Relaxed structures from a DFT study of interstitial H at the threading edge (a-type) dislocation in GaN (P63mc)

They can include metastable forms and reference structures, such as a clean host or a free molecule. Learned potentials proposed many of the starting structures, and made any amorphous part.

The defect in the dipole's cell (Ga340HN340, charge +1), relaxed in r2SCAN:
681
Lattice="27.1075 0 -0.0001 1.6682 27.6389 -0.0003 0 0 10.3674" pbc="T T T"
Ga 19.441 0.186 0.002
Ga 22.797 0.186 0.002
Ga 16.038 0.353 0.003
Ga 26.211 0.361 0.002
Ga 2.515 0.549 0.001
Ga 12.648 0.545 -0.001
Ga 5.91 0.706 0
Ga 9.267 0.708 -0.001
Ga 24.229 13.955 -0.001
Ga 22.713 16.627 0.001
Ga 18.412 19.79 0.012
Ga 27.004 19.877 0
Ga 15.398 19.98 0.001
Ga 2.956 20.056 0
Ga 12.319 20.113 -0.001
Ga 17.302 22.645 0
Ga 22.793 25.032 0.019
Ga 19.272 25.248 0.013
Ga 26.28 25.259 0.007
Ga 15.893 25.423 0
Ga 2.58 25.456 0.002
Ga 5.934 25.597 -0.001
Ga 9.245 25.643 -0.001
Ga 20.413 22.558 0.108
N 21.159 8.386 1.946
N 24.292 8.412 1.945
N 18.035 8.451 1.945
N 27.403 8.532 1.944
N 14.945 8.596 1.942
N 3.333 8.75 1.935
N 11.931 8.812 1.931
N 6.159 9.157 1.887
N 9.116 9.199 1.881
N 19.645 11.204 1.938
N 22.706 11.173 1.938
N 16.615 11.349 1.938
N 25.756 11.265 1.938
N 1.653 11.473 1.935
N 13.624 11.557 1.934
N 4.585 11.785 1.92
N 10.691 11.834 1.917
N 7.633 11.931 1.913
N 21.186 13.951 1.93
N 24.208 13.992 1.931
N 18.184 14.096 1.933
N 27.197 14.2 1.934
N 15.205 14.317 1.936
N 3.056 14.472 1.932
N 12.228 14.535 1.931
N 6.097 14.634 1.928
N 9.18 14.654 1.928
N 22.689 16.705 1.92
N 19.732 16.816 1.924
N 25.654 16.907 1.93
N 16.775 17.075 1.938
N 1.515 17.184 1.938
N 13.777 17.268 1.938
N 4.555 17.354 1.937
N 7.64 17.421 1.936
N 10.727 17.391 1.937
N 21.264 19.499 1.866
N 24.08 19.576 1.914
N 18.41 19.815 1.944
N 27.007 19.892 1.941
N 15.395 19.997 1.941
N 2.957 20.064 1.942
N 12.319 20.121 1.943
N 6.069 20.159 1.943
N 9.201 20.178 1.943
N 25.005 22.503 1.941
N 28.253 22.702 1.948
N 19.441 0.149 1.971
N 22.789 0.149 1.972
N 16.048 0.312 1.966
N 26.208 0.324 1.965
N 2.513 0.515 1.964
N 12.653 0.512 1.964
N 5.909 0.684 1.968
N 9.267 0.686 1.968
N 17.815 2.925 1.962
N 21.125 2.873 1.961
N 24.443 2.914 1.962
N 0.715 3.062 1.961
N 14.456 3.079 1.961
N 4.134 3.26 1.966
N 11.051 3.282 1.965
N 7.596 3.463 1.979
N 19.516 5.63 1.955
N 22.766 5.618 1.955
N 16.254 5.72 1.956
N 26.038 5.687 1.956
N 2.26 5.845 1.96
N 12.941 5.889 1.958
N 5.679 6.117 1.971
N 9.528 6.165 1.969
N 20.558 22.37 1.952
N 17.301 22.629 1.954
N 4.38 22.838 1.951
N 14.066 22.798 1.953
N 7.614 22.906 1.952
N 10.84 22.893 1.952
N 22.783 24.973 1.991
N 19.298 25.18 1.975
N 26.282 25.226 1.971
N 2.581 25.426 1.961
N 15.897 25.393 1.962
N 5.932 25.575 1.96
N 9.245 25.625 1.96
N 12.554 25.56 1.96
H 21.237 20.5 2.118
Ga 19.461 2.012 2.591
Ga 22.787 2.011 2.591
Ga 16.101 2.157 2.591
Ga 26.165 2.162 2.593
Ga 2.465 2.351 2.595
Ga 12.71 2.355 2.593
Ga 5.894 2.539 2.597
Ga 9.294 2.545 2.596
Ga 21.137 4.72 2.59
Ga 17.863 4.773 2.589
Ga 24.415 4.76 2.59
Ga 0.632 4.896 2.591
Ga 14.554 4.917 2.588
Ga 4.025 5.092 2.596
Ga 11.17 5.121 2.593
Ga 7.587 5.325 2.632
Ga 19.576 7.471 2.59
Ga 22.734 7.458 2.591
Ga 25.89 7.524 2.591
Ga 16.437 7.56 2.59
Ga 1.904 7.666 2.592
Ga 13.343 7.711 2.589
Ga 4.932 7.878 2.592
Ga 10.341 7.921 2.588
Ga 21.167 10.217 2.591
Ga 24.259 10.244 2.591
Ga 18.086 10.286 2.59
Ga 15.048 10.437 2.588
Ga 27.325 10.367 2.59
Ga 3.227 10.586 2.586
Ga 12.057 10.649 2.583
Ga 6.144 10.949 2.584
Ga 9.141 10.982 2.582
Ga 19.646 13.025 2.589
Ga 22.709 12.989 2.59
Ga 25.763 13.088 2.589
Ga 16.627 13.183 2.587
Ga 1.656 13.307 2.586
Ga 13.644 13.398 2.584
Ga 4.62 13.595 2.587
Ga 10.674 13.641 2.585
Ga 7.643 13.726 2.585
Ga 21.181 15.748 2.591
Ga 24.234 15.795 2.587
Ga 18.171 15.916 2.584
Ga 27.224 16.025 2.588
Ga 15.209 16.156 2.586
Ga 3.085 16.295 2.588
Ga 6.115 16.449 2.588
Ga 12.217 16.359 2.587
Ga 9.176 16.469 2.587
Ga 22.708 18.472 2.599
Ga 19.723 18.609 2.588
Ga 25.655 18.711 2.594
Ga 16.829 18.916 2.591
Ga 1.489 19.015 2.592
Ga 13.817 19.1 2.589
Ga 4.54 19.18 2.589
Ga 7.64 19.246 2.588
Ga 10.744 19.218 2.588
Ga 18.861 21.627 2.576
Ga 26.744 21.708 2.595
Ga 15.627 21.821 2.584
Ga 2.81 21.888 2.588
Ga 6.017 21.988 2.587
Ga 9.222 22.009 2.587
Ga 12.423 21.951 2.586
Ga 20.969 24.157 2.59
Ga 24.622 24.305 2.605
Ga 17.529 24.457 2.586
Ga 28.049 24.521 2.592
Ga 14.179 24.632 2.587
Ga 4.295 24.668 2.589
Ga 7.6 24.742 2.589
Ga 10.882 24.73 2.588
Ga 22.776 26.878 2.595
Ga 19.374 27.027 2.589
Ga 26.211 27.065 2.594
Ga 15.97 27.231 2.59
Ga 2.52 27.257 2.593
Ga 5.911 27.416 2.591
Ga 12.592 27.405 2.59
Ga 9.255 27.471 2.591
Ga 7.65 8.445 2.712
Ga 23.861 21.253 2.735
N 21.138 4.733 4.548
N 17.867 4.787 4.547
N 24.414 4.777 4.548
N 0.627 4.92 4.549
N 14.562 4.936 4.547
N 19.579 7.471 4.537
N 22.733 7.46 4.538
N 25.883 7.525 4.536
N 16.447 7.555 4.534
N 1.887 7.659 4.53
N 13.366 7.698 4.528
N 4.902 7.855 4.52
N 10.381 7.892 4.516
N 7.656 8.152 4.506
N 21.166 10.211 4.532
N 24.263 10.236 4.532
N 18.083 10.274 4.531
N 15.044 10.418 4.529
N 27.333 10.352 4.53
N 3.238 10.567 4.525
N 12.052 10.63 4.522
N 6.162 10.905 4.502
N 9.13 10.941 4.498
N 19.638 13.012 4.526
N 22.713 12.98 4.527
N 25.779 13.072 4.526
N 16.614 13.163 4.526
N 1.675 13.288 4.527
N 13.631 13.376 4.526
N 4.638 13.571 4.518
N 10.661 13.618 4.517
N 7.646 13.705 4.513
N 21.176 15.734 4.518
N 24.252 15.775 4.516
N 18.161 15.898 4.519
N 27.235 16.009 4.526
N 15.202 16.136 4.529
N 3.098 16.277 4.527
N 12.208 16.341 4.527
N 6.122 16.435 4.525
N 9.174 16.455 4.525
N 22.701 18.436 4.495
N 19.758 18.602 4.502
N 25.626 18.707 4.522
N 16.851 18.895 4.532
N 1.478 19.001 4.534
N 13.824 19.086 4.534
N 4.538 19.171 4.534
N 7.64 19.24 4.533
N 10.745 19.209 4.534
N 23.539 21.314 4.548
N 18.886 21.601 4.541
N 15.648 21.815 4.547
N 2.788 21.891 4.546
N 6.011 21.992 4.544
N 9.223 22.012 4.543
N 12.432 21.951 4.544
N 19.461 2.032 4.556
N 22.79 2.034 4.556
N 16.101 2.185 4.553
N 26.166 2.192 4.554
N 2.464 2.383 4.557
N 12.711 2.382 4.556
N 5.896 2.562 4.566
N 9.294 2.565 4.566
N 4.02 5.12 4.558
N 11.177 5.144 4.556
N 7.592 5.334 4.59
N 26.67 21.706 4.554
N 20.975 24.236 4.556
N 24.607 24.317 4.573
N 17.538 24.472 4.557
N 28.037 24.537 4.557
N 14.186 24.645 4.552
N 4.29 24.686 4.552
N 10.884 24.742 4.55
N 7.599 24.756 4.55
N 22.78 26.901 4.569
N 19.373 27.066 4.557
N 26.21 27.094 4.559
N 2.518 27.287 4.556
N 15.972 27.257 4.555
N 5.912 27.441 4.557
N 12.592 27.426 4.556
N 9.256 27.491 4.557
Ga 19.441 0.185 5.186
Ga 22.797 0.186 5.185
Ga 16.039 0.353 5.185
Ga 26.212 0.362 5.186
Ga 2.516 0.55 5.185
Ga 12.648 0.545 5.183
Ga 5.91 0.707 5.183
Ga 9.267 0.708 5.183
Ga 21.127 2.895 5.181
Ga 24.448 2.943 5.181
Ga 17.813 2.951 5.18
Ga 0.717 3.096 5.181
Ga 14.453 3.11 5.179
Ga 4.136 3.295 5.181
Ga 11.049 3.316 5.179
Ga 7.596 3.474 5.182
Ga 19.517 5.639 5.178
Ga 22.766 5.628 5.178
Ga 16.257 5.73 5.175
Ga 26.037 5.7 5.177
Ga 2.255 5.859 5.173
Ga 12.946 5.9 5.169
Ga 5.682 6.142 5.168
Ga 9.522 6.197 5.165
Ga 18.035 8.44 5.179
Ga 21.159 8.379 5.18
Ga 24.293 8.404 5.18
Ga 27.403 8.519 5.18
Ga 14.949 8.579 5.178
Ga 3.33 8.729 5.179
Ga 11.941 8.789 5.175
Ga 6.197 9.1 5.158
Ga 9.091 9.143 5.153
Ga 19.639 11.184 5.181
Ga 22.709 11.154 5.182
Ga 25.769 11.244 5.181
Ga 16.604 11.325 5.179
Ga 1.668 11.45 5.178
Ga 13.614 11.532 5.176
Ga 4.611 11.755 5.173
Ga 10.673 11.805 5.171
Ga 7.637 11.905 5.17
Ga 21.181 13.92 5.184
Ga 24.227 13.96 5.183
Ga 18.165 14.064 5.181
Ga 27.22 14.175 5.18
Ga 15.186 14.289 5.178
Ga 3.081 14.447 5.178
Ga 12.21 14.511 5.177
Ga 6.109 14.616 5.176
Ga 9.175 14.636 5.176
Ga 22.711 16.637 5.185
Ga 19.708 16.76 5.188
Ga 25.675 16.888 5.183
Ga 16.756 17.048 5.183
Ga 1.535 17.162 5.182
Ga 13.763 17.246 5.181
Ga 4.568 17.339 5.181
Ga 7.642 17.41 5.18
Ga 10.72 17.377 5.18
Ga 24.063 19.59 5.182
Ga 18.42 19.792 5.196
Ga 26.999 19.876 5.185
Ga 15.401 19.979 5.187
Ga 2.955 20.055 5.184
Ga 12.321 20.113 5.183
Ga 6.069 20.155 5.182
Ga 9.201 20.174 5.182
Ga 24.916 22.488 5.193
Ga 17.303 22.645 5.197
Ga 28.227 22.707 5.183
Ga 4.375 22.849 5.183
Ga 14.071 22.807 5.184
Ga 7.613 22.916 5.182
Ga 10.842 22.901 5.182
Ga 22.791 25.03 5.201
Ga 19.275 25.247 5.198
Ga 26.282 25.262 5.192
Ga 15.893 25.423 5.186
Ga 2.581 25.456 5.186
Ga 5.934 25.597 5.183
Ga 9.246 25.643 5.183
Ga 12.552 25.581 5.183
Ga 20.41 22.561 5.309
Ga 21.279 19.263 5.355
N 16.042 0.322 7.149
N 26.206 0.321 7.149
N 2.511 0.513 7.147
N 12.652 0.513 7.148
N 17.815 2.928 7.145
N 21.126 2.874 7.145
N 24.444 2.915 7.146
N 0.715 3.061 7.145
N 14.453 3.082 7.144
N 4.134 3.259 7.149
N 11.05 3.283 7.149
N 19.516 5.631 7.138
N 22.766 5.618 7.138
N 16.253 5.721 7.139
N 26.039 5.686 7.14
N 2.26 5.844 7.144
N 12.94 5.89 7.142
N 18.034 8.45 7.128
N 21.159 8.385 7.129
N 24.293 8.411 7.129
N 27.404 8.53 7.127
N 14.945 8.596 7.126
N 3.334 8.749 7.119
N 11.931 8.813 7.114
N 6.159 9.157 7.071
N 9.116 9.199 7.064
N 19.645 11.202 7.122
N 22.706 11.169 7.122
N 16.614 11.347 7.122
N 25.759 11.26 7.121
N 1.654 11.472 7.119
N 13.623 11.557 7.118
N 4.586 11.784 7.104
N 10.69 11.834 7.101
N 7.633 11.931 7.096
N 21.185 13.944 7.115
N 24.215 13.979 7.114
N 18.18 14.091 7.118
N 27.2 14.197 7.118
N 15.204 14.316 7.12
N 3.057 14.471 7.116
N 12.227 14.535 7.114
N 6.097 14.634 7.112
N 9.18 14.654 7.111
N 22.706 16.666 7.1
N 19.721 16.803 7.112
N 25.66 16.901 7.116
N 16.771 17.073 7.123
N 1.517 17.184 7.122
N 13.775 17.268 7.121
N 4.556 17.354 7.12
N 7.64 17.421 7.12
N 10.727 17.391 7.12
N 21.29 19.52 7.15
N 24.091 19.559 7.096
N 18.407 19.813 7.121
N 27.007 19.889 7.124
N 15.395 19.995 7.126
N 2.956 20.063 7.125
N 12.319 20.121 7.126
N 6.068 20.159 7.126
N 9.2 20.178 7.127
N 20.527 22.454 7.135
N 24.951 22.479 7.147
N 17.312 22.622 7.147
N 28.233 22.695 7.137
N 4.375 22.836 7.136
N 14.069 22.797 7.137
N 7.612 22.906 7.136
N 10.84 22.892 7.136
N 2.577 25.423 7.145
N 15.897 25.393 7.146
N 5.931 25.574 7.144
N 9.245 25.625 7.144
N 12.554 25.56 7.144
N 19.44 0.156 7.155
N 22.789 0.152 7.155
N 5.908 0.683 7.152
N 9.267 0.686 7.152
N 7.595 3.463 7.163
N 5.679 6.117 7.155
N 9.527 6.165 7.153
N 22.777 24.986 7.174
N 19.286 25.211 7.158
N 26.274 25.218 7.156
Ga 18.909 21.61 7.749
Ga 19.462 2.016 7.775
Ga 22.788 2.013 7.775
Ga 16.098 2.163 7.775
Ga 26.164 2.16 7.776
Ga 2.464 2.349 7.778
Ga 12.71 2.355 7.776
Ga 5.894 2.539 7.781
Ga 9.294 2.545 7.78
Ga 21.137 4.721 7.773
Ga 17.863 4.775 7.772
Ga 24.416 4.76 7.773
Ga 0.632 4.895 7.774
Ga 14.553 4.919 7.772
Ga 4.025 5.091 7.78
Ga 11.17 5.121 7.776
Ga 7.586 5.324 7.816
Ga 19.576 7.471 7.774
Ga 22.735 7.458 7.774
Ga 25.89 7.524 7.775
Ga 16.437 7.56 7.773
Ga 1.904 7.665 7.776
Ga 13.342 7.711 7.773
Ga 4.932 7.878 7.776
Ga 10.341 7.921 7.772
Ga 21.167 10.217 7.774
Ga 24.26 10.242 7.774
Ga 18.085 10.285 7.774
Ga 15.047 10.436 7.772
Ga 27.327 10.364 7.774
Ga 3.228 10.585 7.77
Ga 12.057 10.649 7.767
Ga 6.145 10.949 7.768
Ga 9.141 10.982 7.765
Ga 19.644 13.023 7.772
Ga 22.711 12.987 7.772
Ga 25.768 13.082 7.772
Ga 16.624 13.181 7.77
Ga 1.659 13.306 7.77
Ga 13.643 13.397 7.768
Ga 4.621 13.594 7.771
Ga 10.673 13.641 7.769
Ga 7.643 13.726 7.769
Ga 21.18 15.747 7.767
Ga 24.244 15.782 7.772
Ga 18.169 15.914 7.767
Ga 27.228 16.023 7.771
Ga 15.208 16.156 7.769
Ga 3.087 16.295 7.772
Ga 6.116 16.449 7.772
Ga 12.216 16.358 7.771
Ga 9.176 16.469 7.771
Ga 22.692 18.454 7.753
Ga 19.763 18.633 7.751
Ga 25.652 18.709 7.778
Ga 16.838 18.915 7.772
Ga 1.488 19.016 7.774
Ga 13.818 19.1 7.772
Ga 4.54 19.18 7.773
Ga 7.64 19.247 7.772
Ga 10.744 19.218 7.772
Ga 26.707 21.699 7.777
Ga 15.636 21.819 7.765
Ga 2.799 21.887 7.771
Ga 6.014 21.988 7.771
Ga 9.221 22.009 7.77
Ga 12.425 21.951 7.769
Ga 20.955 24.194 7.775
Ga 24.607 24.296 7.788
Ga 17.534 24.454 7.765
Ga 28.043 24.516 7.776
Ga 14.181 24.631 7.77
Ga 4.293 24.667 7.773
Ga 7.599 24.741 7.772
Ga 10.882 24.729 7.772
Ga 22.776 26.885 7.777
Ga 19.367 27.044 7.774
Ga 26.208 27.061 7.777
Ga 15.97 27.231 7.773
Ga 2.518 27.255 7.776
Ga 5.91 27.415 7.775
Ga 12.592 27.405 7.774
Ga 9.255 27.471 7.775
Ga 7.65 8.445 7.896
Ga 23.724 21.229 7.889
N 19.461 2.033 9.74
N 22.79 2.034 9.74
N 16.101 2.185 9.737
N 26.165 2.192 9.737
N 2.464 2.383 9.74
N 12.711 2.382 9.74
N 5.896 2.562 9.749
N 9.293 2.565 9.749
N 21.138 4.733 9.732
N 17.867 4.787 9.731
N 24.415 4.777 9.732
N 0.627 4.919 9.732
N 14.562 4.936 9.731
N 4.02 5.12 9.741
N 11.177 5.144 9.74
N 19.579 7.471 9.721
N 22.733 7.46 9.722
N 25.883 7.525 9.719
N 16.447 7.555 9.718
N 1.887 7.659 9.714
N 13.366 7.698 9.712
N 4.902 7.855 9.704
N 10.381 7.892 9.699
N 7.656 8.151 9.69
N 21.166 10.211 9.716
N 24.263 10.236 9.716
N 18.082 10.273 9.715
N 15.044 10.418 9.713
N 27.333 10.351 9.714
N 3.238 10.567 9.709
N 12.052 10.629 9.706
N 6.162 10.905 9.685
N 9.13 10.941 9.681
N 19.637 13.01 9.71
N 22.714 12.979 9.71
N 25.781 13.069 9.71
N 16.613 13.162 9.711
N 1.676 13.288 9.71
N 13.631 13.376 9.71
N 4.638 13.571 9.702
N 10.661 13.618 9.7
N 7.646 13.705 9.697
N 21.177 15.732 9.701
N 24.256 15.769 9.704
N 18.158 15.896 9.706
N 27.237 16.009 9.71
N 15.201 16.135 9.713
N 3.099 16.277 9.711
N 12.207 16.34 9.711
N 6.122 16.435 9.709
N 9.174 16.454 9.708
N 22.735 18.411 9.673
N 19.735 18.591 9.684
N 25.634 18.707 9.709
N 16.847 18.895 9.718
N 1.481 19.001 9.718
N 13.822 19.085 9.718
N 4.539 19.171 9.718
N 7.64 19.24 9.717
N 10.745 19.209 9.717
N 23.495 21.303 9.738
N 18.891 21.594 9.728
N 26.659 21.702 9.735
N 15.646 21.814 9.73
N 2.785 21.89 9.729
N 6.009 21.992 9.727
N 9.223 22.012 9.727
N 12.432 21.951 9.728
N 17.539 24.472 9.74
N 28.034 24.536 9.74
N 14.186 24.646 9.736
N 4.289 24.686 9.736
N 10.884 24.742 9.734
N 7.599 24.756 9.734
N 19.372 27.068 9.744
N 26.208 27.092 9.743
N 2.517 27.287 9.739
N 15.972 27.257 9.739
N 5.912 27.44 9.74
N 12.592 27.426 9.74
N 9.256 27.491 9.74
N 7.592 5.334 9.774
N 20.971 24.242 9.752
N 24.601 24.315 9.756
N 22.779 26.902 9.754
Ga 9.522 6.196 10.348
Ga 6.197 9.1 10.342
Ga 9.091 9.143 10.337
Ga 21.127 2.895 10.365
Ga 24.448 2.943 10.365
Ga 17.813 2.951 10.364
Ga 0.717 3.095 10.365
Ga 14.453 3.11 10.364
Ga 4.135 3.295 10.365
Ga 11.049 3.316 10.363
Ga 7.596 3.474 10.366
Ga 19.517 5.639 10.362
Ga 22.766 5.628 10.362
Ga 16.257 5.73 10.359
Ga 26.037 5.7 10.36
Ga 2.255 5.859 10.357
Ga 12.946 5.9 10.353
Ga 5.682 6.142 10.352
Ga 18.035 8.439 10.363
Ga 21.159 8.379 10.364
Ga 24.293 8.404 10.364
Ga 27.403 8.518 10.364
Ga 14.949 8.579 10.362
Ga 3.33 8.729 10.363
Ga 11.941 8.789 10.359
Ga 19.639 11.183 10.365
Ga 22.709 11.153 10.365
Ga 25.77 11.242 10.366
Ga 16.603 11.325 10.363
Ga 1.668 11.449 10.362
Ga 13.614 11.532 10.359
Ga 4.611 11.755 10.356
Ga 10.673 11.805 10.355
Ga 7.637 11.905 10.353
Ga 21.181 13.918 10.365
Ga 18.164 14.063 10.363
Ga 27.221 14.175 10.363
Ga 15.186 14.289 10.361
Ga 3.081 14.446 10.362
Ga 12.209 14.511 10.361
Ga 6.109 14.616 10.36
Ga 9.175 14.636 10.36
Ga 19.709 16.755 10.362
Ga 25.677 16.886 10.364
Ga 16.755 17.048 10.364
Ga 1.536 17.162 10.365
Ga 13.762 17.246 10.365
Ga 4.568 17.339 10.365
Ga 7.642 17.41 10.363
Ga 10.72 17.377 10.364
Ga 21.292 19.296 10.365
Ga 24.074 19.589 10.357
Ga 6.069 20.155 10.366
Ga 9.201 20.174 10.365
Ga 24.903 22.479 10.353
Ga 28.222 22.706 10.361
Ga 4.373 22.849 10.365
Ga 14.07 22.807 10.366
Ga 7.612 22.916 10.365
Ga 10.841 22.901 10.365
Ga 12.552 25.581 10.366
